Calculated properties

With TASK, we obtain for the Si vacancy-H complex in the near-interface region of SiO$_2$ on polar faces of 4H-SiC (4H-SiC(0001) Si-face/SiO$_2$, interface no. 1, 0.7 Å on the semiconductor side) (remark: one site in one model; a metastable level in HSE06; includes a wider rearrangement of the stack; a broken-symmetry spin state; the same calculation in HSE06 missed its lab check) a transition level above valence band of 4H-SiC (+1/0) of 0.23 eV.
With spin-polarized r²SCAN+rVV10 on geometries relaxed without spin, we obtain for a shorted thin-film capacitor of wurtzite-structured Ga$_{0.67}$Sc$_{0.33}$N(0001) with N-terminated VN(111) as top and bottom electrodes (t$_{FE}$ = 8 cation layers, ordered alloy (minority-cation zigzag chains), B1-VN strained to match the FE, single domain, abrupt electrode/FE interfaces) (remark: the same calculation in r2SCAN+rVV10 missed its lab check; an electrode reconstructed; includes any change in the interface's bonding) a change in the electron barrier on polarization switching (pointing away from the electrode minus toward it) of 0.33 eV.
With harmonic transition-state theory on RPBE//rev-vdW-DF2, we obtain for Hf(HF)NF3(ads) → HfNF3(ads) + HF(ads) on mixed-terminated (Hf/N) HfN(100) (remark: freeing the products takes more than this barrier; a reactant or product has no intact minimum) a log10 of the forward rate constant in s⁻¹ (200 °C) of 9.4, a log10 of the forward rate constant in s⁻¹ (300 °C) of 10.1 and a log10 of the forward rate constant in s⁻¹ (400 °C) of 10.5.
With r²SCAN molecular dynamics, we obtain for the recoil ejection of AlH from the surface of initially adsorbate-free Al(111) slab with H added at an areal density of 3.6 nm⁻² (single trajectory, recoil energy 3.645 eV, whole AlH group kicked along the outward surface normal, 6 Al–Al bonds to the surface, group's Al atom 1.61 Å below the topmost atom, 0.83 nm² cell, 0 K) a kinetic energy of the AlH along the normal (at 10.19 fs) of 3.55 eV, a kinetic energy of the AlH along the normal (at 21.2 fs) of 3.18 eV, a kinetic energy of the AlH along the normal (at 33.24 fs) of 2.42 eV, a kinetic energy of the AlH along the normal (at 46.35 fs) of 1.60 eV, a kinetic energy of the AlH along the normal (at 61.75 fs) of 0.96 eV and a kinetic energy of the AlH along the normal (at 85.95 fs) of 0.50 eV.
Calculations on a lithium–iron defect pair (Li$_{\mathrm{i}}$–Fe$_{\mathrm{Ga}}$) in GaN (charge 0, spin 2, about Cs symmetry, nucleus: Ga with 4 N at 1.92 to 1.95 Å, 3.01 Å from the atom with the most spin) with HSE06 yield a quadrupole coupling eQVzz/h of ⁶⁹Ga of -7.03 MHz, a field-gradient asymmetry η of 0.03, a net spin on the atom (in its Voronoi cell) of 0.008 electrons, a net s spin on the atom (in its PAW sphere) of 0.002 electrons, a net p spin on the atom (in its PAW sphere) of 0.003 electrons and a net d spin on the atom (in its PAW sphere) of 0.003 electrons.
With r²SCAN, we obtain for Cd on Ga's site in zinc-blende GaP (F-43m) (charge -1, atom: P with 3 Ga at 2.32 Å and 1 Cd at 2.49 Å, 2.5 Å from the defect) a Bader charge of P (ground state) of -0.81 e and a change in the Bader charge of P (from the perfect crystal) of -0.01 e.
Calculations on the decomposition of surface-bound CH$_3$CH$_2$CH$_2$CH$_3$ to surface-bound CH$_3$CH$_2$CH$_2$CH$_2$ and hydrogen adatom on Rh(100) with harmonic transition-state theory on r²SCAN+rVV10//rev-vdW-DF2 (remark: the same calculation in rev-vdW-DF2 missed its lab check on barriers) yield a log10 of the forward rate constant in s⁻¹ (200 °C) of 8.7, a log10 of the forward rate constant in s⁻¹ (300 °C) of 9.3, a log10 of the forward rate constant in s⁻¹ (400 °C) of 9.7, a log10 of the backward rate constant in s⁻¹ (300 °C, per site at unit coverages) of 7.4 and a log10 of the reaction probability per collision from the gas (300 °C) of -0.2.
Calculations on Re on Zr's site in ZrSiO4 (I41/amd) with HSE06 yield a distance from the Re atom to its nearest neighbour, O (charge 0) of 2.02 Å, a displacement of the Re atom from the lattice site (charge 0) of 0.35 Å, a distance from the Re atom to its nearest neighbour, O (charge -1) of 2.07 Å, a displacement of the Re atom from the lattice site (charge -1) of 0.39 Å, a distance from the Re atom to its nearest neighbour, O (charge -2) of 2.10 Å and a displacement of the Re atom from the lattice site (charge -2) of 0.63 Å.
With PBEsol on HSE06 geometries, we obtain for a titanium–nitrogen defect pair (TiIn–NO) in bixbyite In$_2$O$_3$ (Ia$\bar{3}$) (charge +1, spin 1/2, on the In site with 6 O at a mean 2.19 Å, about C1 symmetry, nucleus: In with 6 O at 2.11 to 2.27 Å, 4.18 Å from the atom with the most spin) (remark: this charge is never the stable one; the isotropic part lacks core polarization) an isotropic ¹¹⁵In hyperfine coupling a of -14.2 MHz and an axial ¹¹⁵In hyperfine coupling b (A∥ = a + 2b) of 1.30 MHz.
With r²SCAN+rVV10, we obtain for a top Cu atom (originally bonded to 3 O) carrying 2 Cl and 2 NH3 (the surface has 2 H on its O atoms) on bare CuO(111) (1.39 nm² cell) (remark: a state may be metastable; an electron also moves, which the equation doesn't show; another spin state is close in energy; r2SCAN+rVV10 distorts this crystal's cell) a Bader charge of the Cu atom of 0.66 e, a total Bader charge of the ligands of -0.98 e, an outward displacement of the Cu atom of 2.96 Å and a number of the Cu atom's remaining bonds to the surface of 0.
Calculations on the etch step (*O)SiF3 + H(g) → *O• + SiHF3(g) (H• breaking the last Si-O back bond, from the Si side; once the site has reacted with 2 HF) on amorphous SiO2 with 4.1 F per nm² (at a site where one Si atom starts bonded to F at 1.56, F at 1.57, F at 1.57, O at 1.60 Å, 1.45 nm² cell) with rev-vdW-DF2//r²SCAN+rVV10 (remark: not checked against measurements; one patch of a glass that a learned potential made; one site of one small amorphous model; other bonds change too; the surface is metastable, as it has a lower form) yield a reaction energy (from the separated reactants to the separated products) of 1.93 eV, a reaction energy (from the separated reactants to the adsorbed products, before desorption) of 1.51 eV and a desorption energy of the gaseous product of 0.43 eV.
With HISS, we obtain for a Si dangling bond (backed by two Si and one Ge, a centre of the Pb family) near the interface of SiO$_2$ on biaxially strained Si$_{0.5}$Ge$_{0.5}$(001) (in-plane lattice constant of Si) (0.9 Å into the Si0.5Ge0.5 from interface 1, total charge 0, reaction: Si• + H2 → Si-H + H) (remark: one path at one site in one model; the same calculation in HSE06 missed its lab check) a reaction energy from separated reactants to separated products of 1.03 eV.
With binary-encounter-Bethe (BEB) theory on G0W0 levels//ωB97X-D3(BJ), we obtain for gaseous WCl(OH) (name: chloro(hydroxo)tungsten) (remark: not checked against measurements; a ground state's spin is unsure) a peak total electron-impact ionization cross section of 11.7 Å² and an electron energy at the peak of the ionization cross section of 67 eV.
With HSE06, we obtain for interstitial N near the interface of SiO2 on Si3N4 (5.9 Å into the amorphous Si3N4 from interface 1, bonded to 3 Si at charge +1, bonded to 3 Si at charge -1) (remark: one site in one model; shallow levels aren't counted; the defect moves or rebonds away from this site) a stable charge with the Fermi level at the VBM of amorphous Si3N4 of 1 e and a stable charge with the Fermi level at the CBM of amorphous Si3N4 of -1 e.
With r²SCAN ΔSCF, we obtain for a Ti atom (bonded to 4 N at 2.05 to 2.13 Å and 2 O at 2.14 to 2.21 Å; bonded to the added N; in the electrode's outer plane that the polarization points towards) at N on O's site (1.5 Å outside the electrode's outer plane that the polarization points towards) in a stack of orthorhombic Hf$_{0.5}$Zr$_{0.5}$O$_2$ sandwiched between two TiN(111) electrodes with 5.6 extra O/nm² (remark: atoms' shifts narrowly missed their lab check; one small model of the interface; the oxide has a head-to-head domain wall) a core-level Ti 2p3/2 binding energy (from the Fermi level, calibrated to one measured line) of 454.86 eV and a core-level Ti 2p binding-energy shift (relative to the mean line inside the electrode without the defect) of -0.30 eV.
Calculations on an isolated ZnO(110) slab of 10 cation planes built from the B1 (Fm-3m) phase (2×2 surface unit cell, area 51 Å², H$_2$O adsorbed on both sides, 3 on each) with r²SCAN+rVV10 (remark: not checked against measurements; sensitive to the arrangement of H; the k-mesh can miss a band edge) yield an ionisation energy (mean of both faces) of 4.55 eV, an electron affinity (mean of both faces) of 2.72 eV and a theoretical band gap (counting any surface states) of 1.83 eV.